First-principles data

With transition-state theory on HSE06-D3(BJ)//r2SCAN+rVV10, we obtain for the reaction Si2H6(g) → SiH3* + SiH3* (dissociative adsorption) at the two atoms of one dimer (bare Si and bare Si) on 2×1-reconstructed Si(001), otherwise Br-terminated (slab model with a 2.36 nm² lateral cell) (remark: r2SCAN+rVV10 missed its lab check on barriers) a log10 of the rate constant of crossing the barrier in s⁻¹ (from the adsorbed state, 800 °C) of 8.9 and a log10 of the rate constant of crossing the barrier in s⁻¹ (from the adsorbed state, 1000 °C) of 9.4.

With transition-state theory on HSE06-D3(BJ)//r2SCAN+rVV10, we obtain for the reaction O-H* + Ru(EtCp)(dmpd) → O-Ru(EtCp)* + Hdmpd (first ligand exchange; dmpd = 2,4-dimethylpentadienyl) on hydroxylated α-cristobalite SiO₂(101) with 4.9 single silanols per nm² (slab model with a 1.63 nm² lateral cell) (remark: r2SCAN+rVV10 missed its lab check on barriers; the products lie above the transition state) a log10 of the rate constant of crossing the barrier in s⁻¹ (from the adsorbed state, 100 °C) of -3.6, a log10 of the rate constant of crossing the barrier in s⁻¹ (from the adsorbed state, 200 °C) of -0.1, a log10 of the rate constant of crossing the barrier in s⁻¹ (from the adsorbed state, 300 °C) of 2.3 and a log10 of the rate constant of crossing the barrier in s⁻¹ (from the adsorbed state, 400 °C) of 3.9.

With transition-state theory on r2SCAN+rVV10, we obtain for the ligand transfer F* + HCl → Cl* + HF, which hands Cl to a top Zn atom (originally bonded to 4 F and 1 O) on fluorinated wurtzite ZnO (101̄0) surface with an F coverage of 11.9 nm⁻² (periodic surface cell, 1.34 nm² in area) (remark: this method missed its lab check on barriers; the surface is metastable, as it has a lower form) a log10 of the rate constant of crossing the barrier in s⁻¹ (from the adsorbed state, 150 °C) of 11.6, a log10 of the rate constant of crossing the barrier in s⁻¹ (from the adsorbed state, 250 °C) of 11.7 and a log10 of the rate constant of crossing the barrier in s⁻¹ (from the adsorbed state, 350 °C) of 11.7.

Calculations on the reaction N-H* + Hf(NMe2)4 → N-Hf(NMe2)3* + HNMe2 (first ligand exchange) on β-Si3N4(10-10) with 4.5 NH2 and 4.5 NH per nm² (1.32 nm² cell) with transition-state theory on rev-vdW-DF2//r2SCAN+rVV10 (remark: r2SCAN+rVV10 missed its lab check on barriers) yield a log10 of the rate constant of crossing the barrier in s⁻¹ (from the adsorbed state, 100 °C) of 10.2, a log10 of the rate constant of crossing the barrier in s⁻¹ (from the adsorbed state, 200 °C) of 10.7, a log10 of the rate constant of crossing the barrier in s⁻¹ (from the adsorbed state, 300 °C) of 11.1 and a log10 of the rate constant of crossing the barrier in s⁻¹ (from the adsorbed state, 400 °C) of 11.3.

Calculations on the etch step (*Ge)2GeCl2 → the surface without it + GeCl2(g) (GeCl2 leaving; once the site has reacted with 1 HCl) on (2×1) Ge(100) with Cl on every dimer atom, one each (periodic surface cell, 1.28 nm² in area) with transition-state theory on HSE06-D3(BJ)//r2SCAN+rVV10 (remark: r2SCAN+rVV10 missed its lab check on barriers; a lower path may exist; includes the strain of a crowded layer; the products lie above the transition state) yield a log10 of the rate constant of crossing the barrier in s⁻¹ (25 °C) of -12.1, a log10 of the rate constant of crossing the barrier in s⁻¹ (250 °C) of -0.6 and a log10 of the rate constant of crossing the barrier in s⁻¹ (600 °C) of 5.5.

Calculations on the reaction Br* + H* → HBr(g) (recombinative desorption) at two neighbouring top atoms (Ge-Br and Ge-H) on H/Si(111) surface, H-covered everywhere but the reaction site (slab model with a 1.15 nm² lateral cell) with transition-state theory on HSE06-D3(BJ)//r2SCAN+rVV10 (remark: r2SCAN+rVV10 missed its lab check on barriers; the products lie above the transition state) yield a log10 of the rate constant of crossing the barrier in s⁻¹ (400 °C) of -4.6, a log10 of the rate constant of crossing the barrier in s⁻¹ (600 °C) of -0.4, a log10 of the rate constant of crossing the barrier in s⁻¹ (800 °C) of 2.2 and a log10 of the rate constant of crossing the barrier in s⁻¹ (1000 °C) of 4.0.

Calculations on the reaction NMe2* + H* → HNMe2 (ligand's removal by adsorbed hydrogen; following HNMe2 → NMe2* + H*) on clean Mo(110) (slab model with a 1.12 nm² lateral cell) with transition-state theory on rev-vdW-DF2//r2SCAN+rVV10 (remark: not checked against measurements; the products lie above the transition state) yield a log10 of the rate constant of crossing the barrier in s⁻¹ (100 °C) of -8.6, a log10 of the rate constant of crossing the barrier in s⁻¹ (200 °C) of -3.9, a log10 of the rate constant of crossing the barrier in s⁻¹ (300 °C) of -0.9 and a log10 of the rate constant of crossing the barrier in s⁻¹ (400 °C) of 1.3.

With transition-state theory on RPBE//r2SCAN+rVV10, we obtain for the etch step *PtO + *O → PtO2(g) (the Pt is an adatom, and takes O from the terrace) on Pt(111) with 3.7×10¹⁴ cm⁻² O adsorbed on the terrace (periodic surface cell, 1.07 nm² in area) (remark: not checked against measurements; its electronic state is in doubt; the path was followed in a higher electronic state; the products lie above the transition state) a log10 of the rate constant of crossing the barrier in s⁻¹ (25 °C) of 4.4, a log10 of the rate constant of crossing the barrier in s⁻¹ (250 °C) of 8.2 and a log10 of the rate constant of crossing the barrier in s⁻¹ (600 °C) of 10.2.

With transition-state theory on HSE06-D3(BJ)//r2SCAN+rVV10 with a ωB97M-V cluster correction, we obtain for the reaction Cl* + H* → HCl(g) (recombinative desorption) at the two atoms of one dimer (Si-Cl and Si-H) on otherwise H-covered Si(001)-2×1, with one C atom in the nearest like top site that isn't bonded to the site (2.36 nm² cell) (remark: r2SCAN+rVV10 missed its lab check on barriers; the products lie above the transition state; the saddle may be that of another motion) a log10 of the rate constant of crossing the barrier in s⁻¹ (400 °C) of -7.3, a log10 of the rate constant of crossing the barrier in s⁻¹ (600 °C) of -2.5, a log10 of the rate constant of crossing the barrier in s⁻¹ (800 °C) of 0.6 and a log10 of the rate constant of crossing the barrier in s⁻¹ (1000 °C) of 2.7.

Calculations on the reaction H* + H* → H2(g) (recombinative desorption) at neighbouring atoms of two dimers in one row (Ge-H and Ge-H) on H-covered Ge₀.₈₇₅Sn₀.₁₂₅(001)-2×1, coherently strained to Ge (−1.9% in-plane strain) (slab model with a 2.56 nm² lateral cell) with transition-state theory on r2SCAN+rVV10 (remark: this method missed its lab check on barriers; one random arrangement of the alloy) yield a log10 of the rate constant of crossing the barrier in s⁻¹ (300 °C) of 0.4, a log10 of the rate constant of crossing the barrier in s⁻¹ (400 °C) of 2.4 and a log10 of the rate constant of crossing the barrier in s⁻¹ (500 °C) of 3.8.

Calculations on the reaction O-H* + HfCl4 → O-HfCl3* + HCl (first ligand exchange) on hydroxylated α-Al2O3(1-102), with 4.1 terminal OH and 4.1 bridging OH per nm² (slab model with a 1.22 nm² lateral cell) with transition-state theory on r2SCAN+rVV10 (remark: this method missed its lab check on barriers; the products lie above the transition state) yield a log10 of the rate constant of crossing the barrier in s⁻¹ (from an intermediate, 100 °C) of -7.7, a log10 of the rate constant of crossing the barrier in s⁻¹ (from an intermediate, 200 °C) of -3.1, a log10 of the rate constant of crossing the barrier in s⁻¹ (from an intermediate, 300 °C) of -0.1 and a log10 of the rate constant of crossing the barrier in s⁻¹ (from an intermediate, 400 °C) of 2.0.

With transition-state theory on HSE06-D3(BJ)//r2SCAN+rVV10, we obtain for the reaction SiH2Cl2(g) → SiH2Cl* + Cl* (dissociative adsorption) at the two atoms of one dimer (bare Si and bare Si) on Si(001)-(2×1) with H on the surrounding sites and one subsurface Sb atom right under the reaction site (slab model with a 2.36 nm² lateral cell) (remark: r2SCAN+rVV10 missed its lab check on barriers) a log10 of the rate constant of crossing the barrier in s⁻¹ (from the adsorbed state, 800 °C) of 10.1 and a log10 of the rate constant of crossing the barrier in s⁻¹ (from the adsorbed state, 1000 °C) of 10.4.

Calculations on the reaction Sn (adatom) + Ge (top layer) → Sn (top layer) + Ge (adatom) (an adatom's exchange into the top layer) on clean Ge(001)-2×1 (2.56 nm² cell) with transition-state theory on r2SCAN+rVV10 (remark: not checked against measurements; its electronic state is in doubt) yield a log10 of the rate constant of crossing the barrier in s⁻¹ (300 °C) of 6.0, a log10 of the rate constant of crossing the barrier in s⁻¹ (400 °C) of 7.0 and a log10 of the rate constant of crossing the barrier in s⁻¹ (500 °C) of 7.7.

With transition-state theory on rev-vdW-DF2//r2SCAN+rVV10, we obtain for the reaction WCl5 → WCl4* + Cl* (dissociative adsorption) on bare Cu(111) (0.88 nm² cell) (remark: r2SCAN+rVV10 missed its lab check on barriers) a log10 of the rate constant of crossing the barrier in s⁻¹ (from the adsorbed state, 100 °C) of 9.5, a log10 of the rate constant of crossing the barrier in s⁻¹ (from the adsorbed state, 200 °C) of 10.1, a log10 of the rate constant of crossing the barrier in s⁻¹ (from the adsorbed state, 300 °C) of 10.6 and a log10 of the rate constant of crossing the barrier in s⁻¹ (from the adsorbed state, 400 °C) of 10.9.

With transition-state theory on r2SCAN+rVV10, we obtain for the reaction Cl* + H* → HCl (ligand's removal by adsorbed hydrogen; following HCl → Cl* + H*) on clean W(110) (slab model with a 1.13 nm² lateral cell) (remark: not checked against measurements; the products lie above the transition state) a log10 of the rate constant of crossing the barrier in s⁻¹ (100 °C) of -20.9, a log10 of the rate constant of crossing the barrier in s⁻¹ (200 °C) of -13.3, a log10 of the rate constant of crossing the barrier in s⁻¹ (300 °C) of -8.4 and a log10 of the rate constant of crossing the barrier in s⁻¹ (400 °C) of -4.9.

With transition-state theory on rev-vdW-DF2//r2SCAN+rVV10, we obtain for the reaction Ge (adatom) + Al (top layer) → Ge (top layer) + Al (adatom) (an adatom's exchange into the top layer) on clean (101̄0)-oriented AlN surface (slab model with a 1.23 nm² lateral cell) (remark: not checked against measurements) a log10 of the rate constant of crossing the barrier in s⁻¹ (1100 °C) of 4.6, a log10 of the rate constant of crossing the barrier in s⁻¹ (1350 °C) of 5.8 and a log10 of the rate constant of crossing the barrier in s⁻¹ (1600 °C) of 6.8.